Crystal & Symmetry & System & Functional & Remark & Highest zone-center phonon [cm⁻¹] \\
\hline
LaRhCo2 & R-3m & - & SevenNet-0 (machine-learned potential) & without LO-TO splitting & 201 \\
Sc2RuNi & P4/mmm & - & vdW-DF3-opt2 & without LO-TO splitting & 318 \\
V$_{5}$Al & No. 65 & at 20 GPa & PBEsol & without LO-TO splitting & 449 \\
CuAlTe$_{2}$ & No. 160 & - & PBEsol & without LO-TO splitting & 362 \\